DFT results

compound	space group	system	method	remark	principal ¹¹⁵In hyperfine value (smallest in size) [MHz]	principal ¹¹⁵In hyperfine value (middle in size) [MHz]	principal ¹¹⁵In hyperfine value (largest in size) [MHz]
c-indium(III) oxide	-	Mg incorporated on the In sublattice, charge +1, spin 1, on the In site with 6 O at a mean 2.19 Å, about C1 symmetry, nucleus: In with 6 O at 2.12 to 2.32 Å, 4.28 Å from the atom with the most spin	HSE06	a lower, rearranged state exists; the isotropic part lacks core polarization	-58.9	-63.3	-64.1
IGZO	P2/m, No. 10	complex of Hf incorporated on the In sublattice and an O self-interstitial, Ga and Zn ordered in rows, charge +2, spin 1/2, on the In site with 6 O at a mean 2.19 Å, about Cs symmetry, nucleus: In with 6 O at 2.16 to 2.24 Å, 4.76 Å from the atom with the most spin	HSE06	the isotropic part lacks core polarization	-7.04	-7.50	-7.62